Computed values

trigonal Ni$_{3}$Al$_{2}$Sn [P-3m1] was studied in DFT-r2SCAN (remark: without LO-TO splitting), where its ω$_{max}$(Γ) equals 308 1/cm.
Within DFT (LDA), tetragonal Ti$_{3}$Mn$_{2}$Fe [P4/mmm] ((001)-plane biaxial strain: +3%, cell clamped out of plane) is found to have an electronic DOS in a window of about ±0.2 eV centered on the Fermi energy of 0.988 states/eV per atom, a DOS spin polarization near E$_{F}$ of -14.95 % and a largest atomic spin magnetic moment of 0.520 μB.
Within DFT-r2SCAN, cubic Zr$_{4}$BN$_{3}$ [Pm-3m] is found to have a Poisson's ratio (Voigt–Reuss–Hill average) of 0.224, a polycrystalline P-wave velocity of 8.076 km s⁻¹, a transverse wave speed c$_{T}$ in a polycrystalline solid of 4.819 km s⁻¹ and a θ$_{D}$ from the mean sound velocity of 681.9 K.
Within MACE-MPA-0 (machine-learned potential), tetragonal TaPt$_{2}$ [I4/mmm] is found to have a formation energy per atom of -0.8 eV/atom.